A neutral Mg monovacancy in MgRuSi4 [#69] (supercell of 24 atoms) was studied in LDA, where its density of states within about 0.4 eV of the Fermi level equals 0.236 states/eV per atom.
Within HSE06, the (100) surface of CaPdBN [P4/nmm] (9.3 Å film) is found to have a calculated band gap of 0.28 eV.